Simulation summary

rearranged amorphous InGaZnO₄ with OH, then modified by adding 0.9 HCl per nm², recoil ejection of Cl from the surface, outermost Cl coordinated to 1 In of the surface, kicked straight out along the normal, lateral cell area 1.16 nm², 0 K by r2SCAN molecular dynamics (remark: not checked against measurements; it probably comes clear as an ion, and the cost of making it neutral is counted; a learned potential made the glass) -> est. post-escape outward K.E. of Cl (recoil energy 4.817 eV) 0.10 eV